{"formula": "ordered Sn0.1Ge0.3Si0.6", "sg": "R3m", "xc": "GFN1-xTB (tight binding)", "bulk modulus B [GPa]": 74}
{"formula": "MgSiO3 post-perovskite", "sg": "Cmcm", "case": "+2.25% shear strain between [010] and [100]", "experiment": "unstrained MgSiO3 (enstatite, Pbca): band gap = 8.8 eV (300 K, normal-incidence specular reflectance)", "xc": "LDA", "calculated min. direct gap [eV]": 5.324}
{"formula": "NiAs-type titanium(II) selenide", "sg": "P63/mmc", "xc": "vdW-DF3-opt1", "minimum optical phonon frequency ω_min at the Γ point (imaginary modes negative) [cm⁻¹]": 172.8}
{"formula": "SrMgSe2", "sg": "R-3m", "case": "+1.5% biaxial strain in the (0001) plane, other dimensions held", "xc": "HSE06", "calculated E_gap [eV]": 3.00}
{"formula": "SrAlLaIn", "sg": "P4mm", "xc": "LAK", "calculated E_gap [eV]": 0.00}
{"formula": "Mg2ScTaO6", "sg": "R3", "case": "under biaxial strain of +0.75% in the (0001) plane", "xc": "HSEsol", "calculated E_gap [eV]": 5.99}
{"formula": "gamma-titanium monoaluminide", "sg": "P4/mmm", "case": "under uniaxial strain of -3% in the [001] direction", "experiment": "TiAl (tetragonal P4/mmm): a = 2.826, c = 4.074 Å (phase in multiphase Dy-doped Ti-Al alloy, XRD Rietveld refinement); unstrained TiAl (γ, L1_0, P4/mmm): density = 3.837 g/cm³", "xc": "r2SCAN", "cell parameter a [Å]": 2.844, "lattice parameter c [Å]": 3.932, "crystallographic density D_x [g/cm^3]": 3.909, "average nearest-neighbor distance ⟨d_NN⟩ [Å]": 2.812, "minimum distance from Al to its nearest neighbors [Å]": 2.812, "maximum first-shell bond length around aluminum [Å]": 2.844}
{"formula": "niobium monoarsenide (NbAs)", "sg": "I41md", "case": "under biaxial strain of -2.4% in the (100) plane", "xc": "PBEsol", "minimum optical phonon frequency ω_min at the Γ point (imaginary modes negative) [cm⁻¹]": 151.9}
{"formula": "Au2GaAlO4", "sg": "Pmma", "xc": "PBEsol", "remark": "doubtful", "Tr(κ_L)/3 at 300 K [W/mK]": 20.97, "average κ_L at 300 K (isotopically pure) [W/mK]": 21.07}
{"formula": "MnRh2Al3", "sg": "P4/mmm", "case": "under biaxial strain of +0.75% in the (001) plane", "xc": "SevenNet-0 (machine-learned potential)", "remark": "without LO-TO splitting", "highest phonon wavenumber at q = 0 (without LO–TO splitting) [cm⁻¹]": 366}
{"formula": "FeAlGe", "sg": "P4/nmm", "xc": "LDA", "minimum optical phonon frequency ω_min at the Γ point (imaginary modes negative) [cm⁻¹]": 154.7}
{"formula": "ScIn2YN4", "sg": "C2/m", "xc": "PBEsol", "G_VRH [GPa]": 95.48, "Young's modulus E in the Hill approximation [GPa]": 243.7, "Poisson's ratio (Voigt–Reuss–Hill average)": 0.276, "longitudinal sound speed in the polycrystalline material [km/s]": 6.687, "S-wave velocity of the polycrystalline material [km/s]": 3.718}